DFT results

SiC (carborundum) [C2/m], -1.2% uniaxial strain along [100] | r2SCAN meta-GGA | strain-induced change in total energy 2.091 meV atom⁻¹ | axial stress under uniaxial loading (tensile positive) -5.188 GPa
Cr2Co [Fd-3m], -1.5% biaxial strain in the (111) plane | DFT-LDA | strain-induced change in total energy 6.680 meV atom⁻¹ | ⟨σ_∥⟩ (tension positive) -6.438 GPa